formula & symmetry & system & functional & result \\
\hline
CaHfAg2Sb4 & P4mm & neutral Sb vacancy (next to 2 Ca, 2 Hf and 6 Sb), 32-atom cell & DFT (PBEsol) & density of states within about 0.4 eV of the Fermi energy 0.366 states/eV per atom \\
Ti4TaN4 & I4/m & (100) surface, 6.6 Å film & hybrid DFT (HSE06) & workfunction 2.8 eV \\
CsTlF2 & C2/m & (001) surface, 10.8 Å film & hybrid DFT (HSE06) & average nearest-neighbor distance ⟨dNN⟩ 2.464 angstrom; vertical distance between the film's topmost and bottommost nuclei 10.89 angstrom; shortest nearest-neighbor distance 2.265 angstrom \\
tetragonal LiRbTe & P4/nmm & - & r²SCAN+D3(BJ) & V/N 32 Å³/atom \\